Calculated properties

* cubic Ca₆ZrS₈ (#225): r²SCAN mean net atomic charge of Ca from Bader analysis 1.52 e, mean net atomic charge of Zr from Bader analysis 2.24 e, mean net atomic charge of S from Bader analysis -1.42 e
* orthorhombic La₄AuGeO (#63): r²SCAN mean net atomic charge of La from Bader analysis 1.39 e, mean net atomic charge of Au from Bader analysis -2.12 e, mean net atomic charge of Ge from Bader analysis -2.01 e, mean net atomic charge of O from Bader analysis -1.45 e
* orthorhombic Pa₂Br₈F (#71): r2SCAN+rVV10 mean net atomic charge of Pa from Bader analysis 2.48 e, mean net atomic charge of Br from Bader analysis -0.53 e, mean net atomic charge of F from Bader analysis -0.75 e
* Zr3Ru4P4 (Immm): r²SCAN mean net atomic charge of Zr from Bader analysis 1.66 e, mean net atomic charge of Ru from Bader analysis -0.34 e, mean net atomic charge of P from Bader analysis -0.90 e
* rock-salt PaAs: r²SCAN mean net atomic charge of Pa from Bader analysis 1.70 e, mean net atomic charge of As from Bader analysis -1.70 e
* rhombohedral Ra₃MnPaS₆ (#167): r2SCAN+rVV10 mean net atomic charge of Ra from Bader analysis 1.52 e, mean net atomic charge of Mn from Bader analysis 1.24 e, mean net atomic charge of Pa from Bader analysis 2.15 e, mean net atomic charge of S from Bader analysis -1.32 e
* tetragonal Ba₃Si₄ (#136): r²SCAN mean net atomic charge of Ba from Bader analysis 1.23 e, mean net atomic charge of Si from Bader analysis -0.92 e
* tetragonal SrAcNpN₄ (#107): r²SCAN mean net atomic charge of Sr from Bader analysis 1.53 e, mean net atomic charge of Ac from Bader analysis 2.08 e, mean net atomic charge of Np from Bader analysis 2.37 e, mean net atomic charge of N from Bader analysis -1.50 e
* CaMnGa4 (Pmma): r²SCAN mean net atomic charge of Ca from Bader analysis 1.34 e, mean net atomic charge of Mn from Bader analysis -0.01 e, mean net atomic charge of Ga from Bader analysis -0.33 e
* rhombohedral Sc₃Rh₄Bi (#166): r²SCAN mean net atomic charge of Sc from Bader analysis 1.58 e, mean net atomic charge of Rh from Bader analysis -1.17 e, mean net atomic charge of Bi from Bader analysis -0.04 e
* rhombohedral Sc₄RuRh₂Sn (#166): r²SCAN mean net atomic charge of Sc from Bader analysis 1.52 e, mean net atomic charge of Ru from Bader analysis -1.62 e, mean net atomic charge of Rh from Bader analysis -1.66 e, mean net atomic charge of Sn from Bader analysis -1.14 e
* monoclinic CuMgPuSe₃ (#11): r²SCAN mean net atomic charge of Cu from Bader analysis 0.29 e, mean net atomic charge of Mg from Bader analysis 1.69 e, mean net atomic charge of Pu from Bader analysis 1.73 e, mean net atomic charge of Se from Bader analysis -1.23 e
* triclinic C₁₆H₁₁Cl₇CoN₃ (#2): r2SCAN+rVV10 mean net atomic charge of Co from Bader analysis 1.26 e, mean net atomic charge of C from Bader analysis 0.22 e, mean net atomic charge of N from Bader analysis -1.27 e, mean net atomic charge of H from Bader analysis 0.13 e, mean net atomic charge of Cl from Bader analysis -0.35 e
* tungsten bronze K₂LaNb₅O₁₅: r²SCAN mean net atomic charge of K from Bader analysis 0.88 e, mean net atomic charge of La from Bader analysis 2.19 e, mean net atomic charge of Nb from Bader analysis 2.92 e, mean net atomic charge of O from Bader analysis -1.24 e
* orthorhombic PuSI (#59): r2SCAN+rVV10 mean net atomic charge of Pu from Bader analysis 1.81 e, mean net atomic charge of S from Bader analysis -1.22 e, mean net atomic charge of I from Bader analysis -0.60 e
* KGdFeO3 (Cmcm): r2SCAN+U mean net atomic charge of K from Bader analysis 0.84 e, mean net atomic charge of Gd from Bader analysis 2.10 e, mean net atomic charge of Fe from Bader analysis 1.22 e, mean net atomic charge of O from Bader analysis -1.39 e
* monoclinic HfTa₂Se₆ (#12): r2SCAN+rVV10 mean net atomic charge of Hf from Bader analysis 2.00 e, mean net atomic charge of Ta from Bader analysis 1.74 e, mean net atomic charge of Se from Bader analysis -0.91 e
* Y5Fe2B6 (R-3m): r²SCAN mean net atomic charge of Y from Bader analysis 1.16 e, mean net atomic charge of Fe from Bader analysis -0.88 e, mean net atomic charge of B from Bader analysis -0.65 e
* triclinic NaC₃H₂O₃N₃·H₂O (#2): r2SCAN+rVV10 mean net atomic charge of Na from Bader analysis 0.90 e, mean net atomic charge of C from Bader analysis 1.97 e, mean net atomic charge of O from Bader analysis -1.28 e, mean net atomic charge of N from Bader analysis -1.33 e, mean net atomic charge of H from Bader analysis 0.58 e
* tetragonal FePd₄Zn (#123): r²SCAN mean net atomic charge of Fe from Bader analysis 0.78 e, mean net atomic charge of Pd from Bader analysis -0.32 e, mean net atomic charge of Zn from Bader analysis 0.52 e
* tetragonal VMn₂Rh (#123): r²SCAN mean net atomic charge of V from Bader analysis 0.65 e, mean net atomic charge of Mn from Bader analysis 0.27 e, mean net atomic charge of Rh from Bader analysis -1.18 e
* Nb2Fe3Cu (P63/mmc): r²SCAN mean net atomic charge of Nb from Bader analysis 0.83 e, mean net atomic charge of Fe from Bader analysis -0.34 e, mean net atomic charge of Cu from Bader analysis -0.64 e
* tetragonal CdBeSe₂ (#122): r²SCAN mean net atomic charge of Cd from Bader analysis 0.81 e, mean net atomic charge of Be from Bader analysis 1.64 e, mean net atomic charge of Se from Bader analysis -1.22 e
* cubic KCaRhH₆ (#216): r²SCAN mean net atomic charge of K from Bader analysis 0.77 e, mean net atomic charge of Ca from Bader analysis 1.59 e, mean net atomic charge of Rh from Bader analysis 0.06 e, mean net atomic charge of H from Bader analysis -0.40 e